{"formula": "In6PAs3Sb2", "sg": "P3m1, trigonal", "xc": "PET-OMat-S (machine-learned potential)", "c44 [GPa]": 15.07, "Poisson's ratio νH in the Hill approximation": 0.302, "empirically estimated Vickers hardness [GPa]": 2.963, "longitudinal wave speed cL in a polycrystal [km/s]": 3.637, "transverse elastic wave velocity in the polycrystal [km/s]": 1.936, "Debye temperature from elastic constants [K]": 204.1}
{"formula": "ZnHg6S2Se5", "sg": "R3m, rhombohedral", "xc": "Stillinger-Weber (force field)", "c44 [GPa]": 17.95, "Poisson's ratio νH in the Hill approximation": 0.338, "longitudinal wave speed cL in a polycrystal [km/s]": 3.331, "transverse elastic wave velocity in the polycrystal [km/s]": 1.646, "Debye temperature from elastic constants [K]": 184.8}
{"formula": "CaBaPBr", "sg": "R3m, rhombohedral", "xc": "PET-OMat-S+D3(BJ) (machine-learned potential)", "c44 [GPa]": 19.57, "Poisson's ratio νH in the Hill approximation": 0.258, "longitudinal wave speed cL in a polycrystal [km/s]": 3.881, "transverse elastic wave velocity in the polycrystal [km/s]": 2.216, "Debye temperature from elastic constants [K]": 232.9}
{"formula": "ordered Mg0.5Hg0.5PbP2", "sg": "I-4, tetragonal", "xc": "DFT (PBEsol)", "c44 [GPa]": 31.90, "frequency of the highest optical mode at Γ in the computed cell [cm⁻¹]": 352.7, "Poisson's ratio νH in the Hill approximation": 0.317, "longitudinal wave speed cL in a polycrystal [km/s]": 3.787, "transverse elastic wave velocity in the polycrystal [km/s]": 1.960, "Debye temperature from elastic constants [K]": 219.5}
{"formula": "Pb4CGe3", "sg": "P-4m2, tetragonal", "xc": "PET-OMat-S (machine-learned potential)", "c44 [GPa]": 26.80, "Poisson's ratio νH in the Hill approximation": 0.313, "longitudinal wave speed cL in a polycrystal [km/s]": 3.051, "transverse elastic wave velocity in the polycrystal [km/s]": 1.591, "Debye temperature from elastic constants [K]": 171.4}
{"formula": "AlCuLaSi2", "sg": "I-4m2, tetragonal", "xc": "MACE-MPA-0 (machine-learned potential)", "c44 [GPa]": 43.89, "Poisson's ratio νH in the Hill approximation": 0.286, "longitudinal wave speed cL in a polycrystal [km/s]": 5.381, "transverse elastic wave velocity in the polycrystal [km/s]": 2.943, "Debye temperature from elastic constants [K]": 372.1}
{"formula": "InAg2Ca", "sg": "Fm-3m, cubic", "xc": "DFT (r2SCAN)", "c44 [GPa]": 27.01, "Poisson's ratio νH in the Hill approximation": 0.359, "longitudinal wave speed cL in a polycrystal [km/s]": 3.482, "transverse elastic wave velocity in the polycrystal [km/s]": 1.632, "Debye temperature from elastic constants [K]": 196.6}
{"formula": "ordered Cs1.5Na0.5WO4", "sg": "P-3m1, trigonal", "xc": "PET-OMAD-S (machine-learned potential)", "c44 [GPa]": 8.46, "frequency of the highest optical mode at Γ in the computed cell [cm⁻¹]": 920.0, "Poisson's ratio νH in the Hill approximation": 0.292, "longitudinal wave speed cL in a polycrystal [km/s]": 2.743, "transverse elastic wave velocity in the polycrystal [km/s]": 1.487, "Debye temperature from elastic constants [K]": 181.2}
{"formula": "AgBa2", "sg": "P-3m1, trigonal", "xc": "PET-OMAD-S (machine-learned potential)", "c44 [GPa]": 23.15, "Poisson's ratio νH in the Hill approximation": 0.149, "longitudinal wave speed cL in a polycrystal [km/s]": 2.499, "transverse elastic wave velocity in the polycrystal [km/s]": 1.605, "Debye temperature from elastic constants [K]": 142.3}
{"formula": "NiWTi2", "sg": "P4/mmm, tetragonal", "xc": "SevenNet-l3i5 (machine-learned potential)", "c44 [GPa]": 47.70, "Poisson's ratio νH in the Hill approximation": 0.381, "longitudinal wave speed cL in a polycrystal [km/s]": 4.903, "transverse elastic wave velocity in the polycrystal [km/s]": 2.153, "Debye temperature from elastic constants [K]": 294.7}
{"formula": "Zn3SeTe2", "sg": "P3m1, trigonal", "xc": "Stillinger-Weber (force field)", "c44 [GPa]": 25.23, "Poisson's ratio νH in the Hill approximation": 0.321, "longitudinal wave speed cL in a polycrystal [km/s]": 4.396, "transverse elastic wave velocity in the polycrystal [km/s]": 2.258, "Debye temperature from elastic constants [K]": 252.6}
{"formula": "CrHf4", "sg": "I4/m, tetragonal", "xc": "PET-OMat-S (machine-learned potential)", "c44 [GPa]": 26.29, "Poisson's ratio νH in the Hill approximation": 0.384, "longitudinal wave speed cL in a polycrystal [km/s]": 3.243, "transverse elastic wave velocity in the polycrystal [km/s]": 1.409, "Debye temperature from elastic constants [K]": 174.1}
{"formula": "AlCuF6", "sg": "R-3, rhombohedral", "xc": "SevenNet-0 (machine-learned potential)", "c44 [GPa]": 43.59, "Poisson's ratio νH in the Hill approximation": 0.100, "longitudinal wave speed cL in a polycrystal [km/s]": 4.815, "transverse elastic wave velocity in the polycrystal [km/s]": 3.211, "Debye temperature from elastic constants [K]": 452.0}
{"formula": "InCuHf", "sg": "P6_3mc, hexagonal", "xc": "PET-OMat-S (machine-learned potential)", "c44 [GPa]": 69.61, "Poisson's ratio νH in the Hill approximation": 0.274, "longitudinal wave speed cL in a polycrystal [km/s]": 4.106, "transverse elastic wave velocity in the polycrystal [km/s]": 2.289, "Debye temperature from elastic constants [K]": 285.6}
{"formula": "ZnRhZrMg", "sg": "F-43m, cubic", "xc": "DFT-LDA", "c44 [GPa]": 62.04, "Poisson's ratio νH in the Hill approximation": 0.353, "longitudinal wave speed cL in a polycrystal [km/s]": 5.141, "transverse elastic wave velocity in the polycrystal [km/s]": 2.450, "Debye temperature from elastic constants [K]": 324.8}
{"formula": "InCuPdTi", "sg": "F-43m, cubic", "xc": "DFT (PBEsol)", "c44 [GPa]": 81.43, "Poisson's ratio νH in the Hill approximation": 0.388}